Calculated properties

film of perovskite Ti3AlN (100) on hexagonal BN (0001), lattice match 2 by r2SCAN+rVV10 with HSE06 band edges (remark: this method failed a lab check: a barrier's change between two metals on one substrate) → electron barrier 2.04 eV, hole barrier 3.47 eV
film of L12 NbRh3 (110) on InSe (0001) [P63/mmc] by r2SCAN+rVV10 with HSE06 band edges (remark: this method failed a lab check: a barrier's change between two metals on one substrate) → electron barrier 0.544 eV, hole barrier 0.578 eV
film of α-Al (100) on rhombohedral FeBO3 (10-14) by r2SCAN+rVV10 with HSE06 band edges (remark: this method failed a lab check: a barrier's change between two metals on one substrate) → electron barrier 1.01 eV, hole barrier 2.72 eV
HfN (100)/single-layer WS2 junction by r2SCAN+rVV10 with HSE06 band edges (remark: this method failed a lab check: a barrier's change between two contacts, against spectra) → electron barrier 0.259 eV, hole barrier 1.81 eV
Pm-3m YZn(110) on Pmc21 AlGaN2(100) [wurtzite (11-20)] by r2SCAN+rVV10 with HSE06 band edges (remark: this method failed a lab check: a barrier's change between two metals on one substrate) → electron barrier 1.92 eV, hole barrier 2.47 eV
Fd-3m PrPt2(100) on P4/nmm SrHBr(001) by r2SCAN+rVV10 with HSE06 band edges (remark: this method failed a lab check: a barrier's change between two metals on one substrate; 4f levels left out) → electron barrier 1.54 eV, hole barrier 3.24 eV
film of bcc Mo (110) on tetragonal ZrO2 (001), lattice match 3 by r2SCAN+rVV10 with HSE06 band edges (remark: this method failed a lab check: a barrier's change between two metals on one substrate) → electron barrier 1.42 eV, hole barrier 4.27 eV
film of tetragonal Hf3Si2 (111) on hexagonal AlN (10-10) by r2SCAN+rVV10 with HSE06 band edges (remark: this method failed a lab check: a barrier's change between two metals on one substrate) → electron barrier 2.11 eV, hole barrier 3.53 eV